DFT results

We ran DD-PBE0 on HSE06 geometries on H_i-Y_Zr in ordered Hf0.5Zr0.5O2 (Pc, no. 7) (polar orthorhombic phase, Hf and Zr in alternate (001) planes, charge -1, spin 1/2, about C1 symmetry, nucleus: Zr with 7 O at 2.05 to 2.25 Å, 3.53 Å from the atom with the most spin) (remark: this charge is never the stable one) and found that its N↑ − N↓ in the atom's Voronoi cell is 0.019 electrons.
When the etch step (*N)2(*NH)SiCl + H2O(g) → (*N)(*NH)SiCl(OH) + *NH (H2O breaking the Si-N back bond (to *N)) on β-Si3N4(0001) with a mixed termination of 6.0 NH and 6.0 Cl per nm² (simulation cell of 1.50 nm²) is calculated with rev-vdW-DF2//r²SCAN+rVV10 (remark: not checked against measurements), the E_ads = E(surface + reactant) − E(surface) − E(reactant) is -0.15 eV, the reaction energy from separated reactants to product is 0.51 eV and the reaction energy ΔE at the best site identified (product minus isolated reactants) is 0.39 eV.
We ran r²SCAN on HSE06 geometries on O_i-Al_Y in cubic yttrium sesquioxide (Ia-3, no. 206) (charge +1, spin 1/2, on the Y site with 6 O at a mean 2.28 Å, about C1 symmetry, nucleus: Y with 6 O at 2.22 to 2.36 Å, 2.32 Å from the atom with the most spin) (remark: this charge is never the stable one; the isotropic part lacks core polarization) and found that its ⁸⁹Y isotropic hyperfine coupling constant is 5.39 MHz and its A_dip(⁸⁹Y) (A∥ = A_iso + 2A_dip) is 0.17 MHz.
We ran DD-PBE0 on HSE06 geometries on Y on C's site in C (Fd-3m) (charge 0, spin 1/2, about Cs symmetry, nucleus: C with 4 C at 1.50 to 1.59 Å and 1 Y at 2.39 Å, 1.5 Å from the atom with the most spin, mean of 2 alike) and found that its carbon-13 contact hyperfine coupling is -11.8 MHz, its axial component b of the carbon-13 hyperfine tensor (A∥ = a + 2b) is 1.14 MHz and its N↑ − N↓ in the atom's Voronoi cell is 0.000 electrons.
We ran optB88-vdW//rev-vdW-DF2 on the reaction NH3* + O* → NH2* + OH* on Si/Ti-terminated C54-TiSi2(131) (axes a < b < c) (remark: the same calculation in rev-vdW-DF2 missed its lab check) and found that its activation barrier from reactants adsorbed at infinite separation is 1.24 eV.
We ran LAK on r²SCAN geometries on an In atom (bonded to 5 O; 3.35 Å from the defect) (the higher in coupling of 2 such) at an O vacancy with one H 4.6 Å away (charge +1; as H on metal; the missing O was bonded to 1 In and 3 Zn; the metals nearest to the vacant site are Zn at 1.9 Å, Zn at 2.3 Å, In at 2.6 Å, Zn at 2.9 Å and Ga at 3.2 Å) in a-InGaZnO4 model prepared by cooling at 270 K/ps (remark: such values missed their lab check, which had only other elements; a learned potential made the glass; includes a lasting rearrangement of the glass) and found that its quadrupole coupling constant C_Q of ¹¹⁵In is 291 MHz.
We ran LAK on r²SCAN geometries on an O atom (neighbours In at 2.17 Å (which has 5 O), In at 2.18 Å (4 O), In at 2.26 Å (6 O), In at 2.30 Å (6 O); 3.77 Å from the defect) at an O vacancy (charge 0; the missing O was bonded to 2 In and 1 Zn; nearest metals In at 1.5 Å, In at 1.9 Å, Zn at 2.1 Å, Zn at 3.6 Å and In at 3.6 Å) in a-InZnO (In:Zn = 2:1) (remark: such values missed their lab check; a learned potential made the glass; includes a lasting rearrangement of the glass) and found that its ¹⁷O quadrupolar coupling constant C_Q is -1.39 MHz and its electric field gradient asymmetry parameter is 0.12.
We ran HSE06 on r²SCAN geometries on an O atom (bonded to 1 In and 3 Zn; 3.39 Å from the defect) at interstitial H (charge +1; as a hydroxyl; nearest metals In at 2.6 Å, In at 2.7 Å, In at 2.7 Å, Zn at 2.9 Å and Ga at 2.9 Å) in amorphous In-Ga-Zn oxide (In:Ga:Zn = 5:1:6) (remark: such values missed their lab check; a learned potential made the glass; includes a lasting rearrangement of the glass; the sign means little, as η is near 1) and found that its ¹⁷O quadrupolar coupling constant C_Q is -2.19 MHz.
We ran TASK on r²SCAN geometries on Mg-substituted GaAlAs2 (P-4m2, 12.5% of the Ga sublattice, dopant concentration 1.4×10²¹ cm⁻³) (ordered-alloy model without spin-orbit coupling, periodic arrangement of neutral dopant atoms, undoped bulk r2SCAN cell dimensions) (remark: not checked against measurements) and found that its theoretical host E_g without dopants is 1.993 eV.
When a C atom (in C4F5; bonded to 2 F and C, and to Ga of the surface) of reacted hexafluorobutadiene (split into F (on Ga) and C4F5 (on Ga and O)) on beta-Ga2O3 (010) (clean surface) (surface coverage 0.73 nm⁻²) is calculated with PBEsol ΔSCF on r²SCAN+rVV10 geometries (remark: its lab check passed, but had no case like this; the surface is metastable, as it has a lower form; other products may be lower), the E_B(C 1s) (adsorbate-free surface E_vac = 0, calibrated to one experimental line) is 293.91 eV.
We ran LAK on r²SCAN geometries on a Ga atom (bonded to 4 O; 2.83 Å from the defect) at an O vacancy holding one H (charge +1; as H on metal; the missing O was bonded to 2 Ga and 1 Zn; nearest metals Ga at 1.6 Å, Zn at 2.3 Å, Ga at 2.8 Å, Ga at 2.8 Å and Ga at 3.2 Å) in a-GaZnO (Ga:Zn = 5:1) (remark: such values missed their lab check; a learned potential made the glass) and found that its C_Q(⁷¹Ga) is 14.2 MHz.
When the hcp Ru Σ13 (31-40)[0001] symmetric tilt grain boundary containing Zr (1 solute atom per 0.83 nm²) is calculated with RPBE (remark: only its sign in r2SCAN was checked against measurements; the host has moments that may be an artifact), the free-surface minus interface segregation energy per solute atom (Rice-Wang, negative = embrittling), with the solute at its as-cleaved surface site is 0.20 eV.
When an O atom (bonded to 2 Ga and 1 Zn; to 1 In, 2 Ga and 1 Zn without the defect; 1.61 Å from the defect) at interstitial H (charge +1; as a hydroxyl; nearest metals Zn at 2.4 Å, Zn at 2.4 Å, Zn at 2.5 Å, Ga at 2.6 Å and Zn at 2.6 Å) in amorphous In-Ga-Zn oxide (In:Ga:Zn = 1:3:6) is calculated with HSE06 on r²SCAN geometries (remark: such values missed their lab check; a learned potential made the glass), the ¹⁷O quadrupolar coupling constant C_Q is 4.69 MHz.
When the recoil ejection of Br from the surface of clean Ge(100)-p(2×2) buckled-dimer surface after addition of 3.1 Br atoms per nm² (outermost Br coordinated to 1 Ge of the surface, kicked straight out along the normal, lateral cell area 1.28 nm², 0 K) is calculated with r²SCAN (remark: this method missed its lab check on differences between elements' cohesive energies), the energy to remove a neutral Br atom to infinity without relaxation is 3.22 eV.
When ruthenium monosilicide (Pm-3m, no. 221) (sheared along [11-1] on (112), cell otherwise free to relax) is calculated with r²SCAN, the G (small strain) is 128 GPa.
When an O atom (bonded to 2 In and 1 Ga; 2.78 Å from the defect) at an O vacancy holding one H (charge +1; as H on metal; the missing O was bonded to 1 In and 2 Ga; nearest metals Ga at 1.7 Å, Ga at 2.1 Å, In at 2.5 Å, Ga at 3.0 Å and Zn at 3.6 Å) in amorphous oxide with a metal composition of In:Ga:Zn = 3:2:1 is calculated with r²SCAN (remark: not checked against measurements; a learned potential made the glass; without the cell's charged background, about 0.2 eV higher per unit of positive charge; with the core hole its sign may differ), the initial-state O 1s core-level binding energy shift relative to the O average in the defect-free film is -0.35 eV and the O 1s binding energy shift in the initial-state approximation, relative to the same atom without the defect is -0.19 eV.
We ran r²SCAN+rVV10 on the reaction O-W(NtBu)2(NMe2)* + H2S → O-W(NtBu)2(SH)* + HNMe2 (co-reactant's ligand exchange; following O-H* + W(NtBu)2(NMe2)2 → O-W(NtBu)2(NMe2)* + HNMe2; the grafted W is bonded to one O of the surface) on α-cristobalite SiO2(101) with a single-silanol density of 4.9 nm⁻² (in-plane supercell area of 1.63 nm²) and found that its W–S interatomic distance for the new bond in the product structure is 2.33 Å.
When the MnP-type NiSi (011) twin boundary with Mn in place of Si (solute coverage of 3.01 nm⁻²) is calculated with PBEsol + Landauer transport (remark: the same calculation in r2SCAN missed its lab check on pure metals' clean boundaries; the solute hardly binds there; the solute's site lies off the boundary plane; the solute changed the boundary's structure; what a magnetic solute adds depends strongly on the functional; may not be converged), the additional specific resistance due to the solute is 0.47 fΩ m², the AR is 2.25 fΩ m², the ⟨R⟩, average electron reflection probability is 56.2 % and the conductance per area from the Landauer formula is 0.2498 ×10¹⁵ S/m².
When a Ru_Si center in 4H-carborundum (P63mc, no. 186) (4H polytype, charge -1, spin 1/2, on the hexagonal site of Si, about Cs symmetry, nucleus: Ru with 4 C at 2.00 to 2.07 Å, part of the defect and with the most spin) is calculated with r²SCAN on HSE06 geometries (remark: not checked against measurements), the ¹⁰¹Ru nuclear quadrupole coupling constant e²qQ/h is -219 MHz.
We ran r²SCAN on r²SCAN+rVV10 geometries on an F atom (bonded to Ta, and to Ir of the surface; one of 2 alike) of intact adsorbed TaF5 on bare Ir(111) (coverage 0.98 per nm²) and found that its net Bader charge of the fluorine atom in the ground state is -0.68 e, its Bader charge of F with the core hole (hole charge included) is -0.03 e and its adsorbate Bader electron gain in the core-hole state (overstates charge transfer) is 0.46.
When Sr_Hf-N_O in o-hafnium(IV) oxide (Pca21, no. 29) (charge 0, spin 1/2, on the O site with 3 Hf at a mean 2.10 Å, about C1 symmetry, nucleus: N with 1 O at 1.38 Å, 2 Hf at 2.16 to 2.17 Å and 1 Sr at 2.71 Å, part of the defect and with the most spin) is calculated with HSE06 (remark: the electron may be partly the host's own), the smallest-magnitude principal value of the ¹⁴N hyperfine tensor is -9.82 MHz, the ¹⁴N principal hyperfine coupling constant (middle by magnitude) is -12.1 MHz, the largest-magnitude principal component of the nitrogen-14 hyperfine interaction is 107 MHz and the core polarisation term of the ¹⁴N isotropic HFCC is -39.4 MHz.
We ran harmonic transition-state theory on rev-vdW-DF2 on the reaction Al(dmap)(CH3)* → Al(dmap)* + CH3* on Al-terminated NiAl(100) (dmap: 1-dimethylamino-2-propoxide) (remark: this method missed its lab check on barriers; no saddle was found on the path) and found that its log10 of the forward rate coefficient in s⁻¹ at 200 °C is 10.9, its log10 of the forward rate coefficient in s⁻¹ at 300 °C is 11.3, its log10 of the forward rate coefficient in s⁻¹ at 400 °C is 11.6 and its base-10 logarithm of the per-site reverse rate constant in s⁻¹ at 300 °C and unit coverages is 7.0.
We ran RPBE on r²SCAN geometries on a Fe_Ru center in RuTi (Pm-3m, no. 221) (Δμ_i ≤ 0 and vacancy E_f ≥ 0 as the only bounds on the rich limits, no limits from other compounds) (remark: not checked against measurements) and found that its solution energy of Fe under Ru-rich conditions, relative to bulk Fe is 0.82 eV and its solution energy of Fe under Ti-rich conditions, relative to bulk Fe is -0.67 eV.
We ran HSE06 on r²SCAN geometries on a Zn atom (bonded to 4 O; 2.87 Å from the defect) at an O vacancy holding two H (charge 0; as two H on metals; the missing O was bonded to 2 Ga and 1 Zn; nearest metals Ga at 1.8 Å, Ga at 1.9 Å, Zn at 2.4 Å, Zn at 2.6 Å and Ga at 3.4 Å) in a-GaZnO (Ga:Zn = 1:1) (remark: such values missed their lab check; a learned potential made the glass; includes a lasting rearrangement of the glass; the sign means little, as η is near 1) and found that its zinc-67 quadrupolar coupling C_Q is -37.8 MHz.